Calculated properties

At the r²SCAN+rVV10 with HSE06 band edges level, Sc2Se3(001) [Fddd] with a Nb2B3(010) [Cmcm] overlayer (remark: this method failed a lab check: a barrier's change between two metals on one substrate) shows an electron barrier of 0.205 eV and a hole barrier of 1.04 eV.

At the r²SCAN+rVV10 with HSE06 band edges level, P6/mmm YSi2(11-20) on P63mc InN(10-10) (remark: this method failed a lab check: a barrier's change between two metals on one substrate) shows an electron barrier of -0.728 eV and a hole barrier of 1.41 eV.

At the r²SCAN+rVV10 with HSE06 band edges level, single-layer MoTe2/CoSi2(110) (remark: this method failed a lab check: a barrier's change between two contacts, against spectra) shows an electron barrier of 0.516 eV and a hole barrier of 0.859 eV.

According to r²SCAN+rVV10 with HSE06 band edges, AuBr(001) [P4_2/ncm] with a FeCo(110) [Pm-3m] overlayer (remark: this method failed a lab check: a barrier's change between two metals on one substrate) has an electron barrier of 2.18 eV and a hole barrier of 0.323 eV.

According to r²SCAN+rVV10 with HSE06 band edges, MgO(100) [Fm-3m] with an Y2BiO2(103) [I4/mmm] overlayer (remark: this method failed a lab check: a barrier's change between two metals on one substrate) has an electron barrier of 3.05 eV and a hole barrier of 3.65 eV.

At the r²SCAN+rVV10 with HSE06 band edges level, P63/mmc Hf(0001) on Fm-3m BaS(100), fit 2 (remark: this method failed a lab check: a barrier's change between two metals on one substrate) shows an electron barrier of 0.0141 eV and a hole barrier of 3.05 eV.

At the r²SCAN+rVV10 with HSE06 band edges level, YOF(0001) [R-3m] with an Au(111) [Fm-3m] overlayer (remark: this method failed a lab check: a barrier's change between two metals on one substrate) shows an electron barrier of 3.89 eV and a hole barrier of 2.77 eV.

According to r²SCAN+rVV10 with HSE06 band edges, Mg2Sn(111) [Fm-3m] with a ScPt3(111) [Pm-3m] overlayer (remark: this method failed a lab check: a barrier's change between two metals on one substrate) has an electron barrier of 0.0120 eV and a hole barrier of 0.0291 eV.

According to r²SCAN with HSE06 band edges, Co2Si on Ge(110) has an electron barrier of 0.431 eV and a hole barrier of 0.221 eV.

According to r²SCAN+rVV10 with HSE06 band edges, MgGeO3(110) [C2/c] with a HfGe2(021) [Cmcm] overlayer (remark: this method failed a lab check: a barrier's change between two metals on one substrate) has an electron barrier of 0.462 eV and a hole barrier of 4.12 eV.

At the r²SCAN+rVV10 with HSE06 band edges level, Ba4As2O(001) [I4/mmm] with a LaMg(100) [Pm-3m] overlayer (remark: this method failed a lab check: a barrier's change between two metals on one substrate) shows an electron barrier of -0.335 eV and a hole barrier of 1.47 eV.

At the r²SCAN+rVV10 with HSE06 band edges level, MoS2(0001) [P6_3/mmc] with a TaO2(100) [P4_2/mnm] overlayer (remark: this method failed a lab check: a barrier's change between two metals on one substrate) shows an electron barrier of 0.282 eV and a hole barrier of 1.16 eV.

At the r²SCAN+rVV10 with HSE06 band edges level, Pm-3m LaZn(110) on Ibam SiSe2(110), fit 2 (remark: this method failed a lab check: a barrier's change between two metals on one substrate) shows an electron barrier of 0.618 eV and a hole barrier of 2.04 eV.

According to r²SCAN+rVV10 with HSE06 band edges, Cu2CdGeTe4(001) [I-42m] with a WB(001) [I4_1/amd] overlayer (remark: this method failed a lab check: a barrier's change between two metals on one substrate) has an electron barrier of 0.119 eV and a hole barrier of 0.406 eV.

At the r²SCAN+rVV10 with HSE06 band edges level, CaTe(100) [Fm-3m] with a NiB(010) [Cmcm] overlayer (remark: this method failed a lab check: a barrier's change between two metals on one substrate) shows an electron barrier of 0.807 eV and a hole barrier of 1.22 eV.

According to r²SCAN+rVV10 with HSE06 band edges, TiS2(0001) [P-3m1] with an YP(100) [Fm-3m] overlayer (remark: this method failed a lab check: a barrier's change between two metals on one substrate) has an electron barrier of 0.260 eV and a hole barrier of 0.355 eV.

According to r²SCAN+rVV10 with HSE06 band edges, Ni(001) on top of rutile-type SnO2(101) has an electron barrier of -0.0635 eV.

At the r²SCAN+rVV10 with HSE06 band edges level, GeSe(100) [Pnma] with a NbP(001) [I4_1md] overlayer (remark: this method failed a lab check: a barrier's change between two metals on one substrate) shows an electron barrier of 0.133 eV and a hole barrier of 1.20 eV.

At the r²SCAN+rVV10 with HSE06 band edges level, single-layer WSSe (S side down)/TaS2 (remark: this method failed a lab check: a barrier's change between two contacts, against spectra) shows an electron barrier of 1.79 eV and a hole barrier of 0.140 eV.

At the r²SCAN with HSE06 band edges level, the Na/In2AsP(001) interface (remark: this method failed a lab check: a barrier's change between two contacts on one III–V crystal; this method failed a lab check: a barrier's change between two nitrides or other such compounds on Si or Ge) shows an electron barrier of -0.289 eV and a hole barrier of 1.04 eV.

At the r²SCAN+rVV10 with HSE06 band edges level, Fm-3m Al(110) on P42/nmc Zn3P2(100), fit 2 (remark: this method failed a lab check: a barrier's change between two metals on one substrate) shows an electron barrier of 0.750 eV and a hole barrier of 0.421 eV. Experiment gives Al on Zn3P2 a Schottky barrier for holes of 0.75 eV (p-type film Schottky diode).

According to r²SCAN+rVV10 with HSE06 band edges, Er2O2Se(0001) [P-3m1] with a SrTl(111) [Pm-3m] overlayer (remark: this method failed a lab check: a barrier's change between two metals on one substrate; 4f levels left out) has an electron barrier of 0.849 eV and a hole barrier of 2.13 eV.

At the r²SCAN+rVV10 with HSE06 band edges level, Fm-3m Al(110) on C2/m Sc2Si2O7(110) (remark: this method failed a lab check: a barrier's change between two metals on one substrate) shows an electron barrier of 1.05 eV and a hole barrier of 5.33 eV.

At the r²SCAN+rVV10 with HSE06 band edges level, Ba2BiSbO6(11-20) [R-3] with a TaN(10-10) [P-6m2] overlayer (remark: this method failed a lab check: a barrier's change between two metals on one substrate) shows an electron barrier of 0.603 eV and a hole barrier of 2.10 eV.

At the r²SCAN+rVV10 with HSE06 band edges level, YN(100) [Fm-3m] with a NiAs(10-10) [P6_3/mmc] overlayer (remark: this method failed a lab check: a barrier's change between two metals on one substrate) shows an electron barrier of 0.103 eV and a hole barrier of 0.962 eV.

At the r²SCAN with HSE06 band edges level, the Ag/SiGe(110) interface shows an electron barrier of 0.765 eV and a hole barrier of 0.269 eV.

According to r²SCAN with HSE06 band edges, the MoSi2/Ga2AsP(001) interface (remark: this method failed a lab check: a barrier's change between two contacts on one III–V crystal; this method failed a lab check: a barrier's change between two nitrides or other such compounds on Si or Ge) has an electron barrier of 1.13 eV and a hole barrier of 0.674 eV.

At the r²SCAN+rVV10 with HSE06 band edges level, Fm-3m Ag(111) on R-3 MgTiO3(0001) (remark: this method failed a lab check: a barrier's change between two metals on one substrate) shows an electron barrier of 1.85 eV and a hole barrier of 3.42 eV.

At the r²SCAN+rVV10 with HSE06 band edges level, Ba3As2O8(0001) [R-3m] with an Al(111) [Fm-3m] overlayer (remark: this method failed a lab check: a barrier's change between two metals on one substrate) shows an electron barrier of 1.21 eV and a hole barrier of 5.06 eV.

At the r²SCAN+rVV10 with HSE06 band edges level, Pt(111) on top of bixbyite-type Sc2O3(110) shows an electron barrier of 3.10 eV.

At the r²SCAN+rVV10 with HSE06 band edges level, Bi(0001) on top of TiO2-terminated cubic perovskite-type SrTiO3(001) shows an electron barrier of 0.812 eV.

According to r²SCAN+rVV10 with HSE06 band edges, AlN(11-20) [P6_3mc] with a NiGe(001) [Pnma] overlayer (remark: this method failed a lab check: a barrier's change between two metals on one substrate) has an electron barrier of 2.85 eV and a hole barrier of 2.79 eV.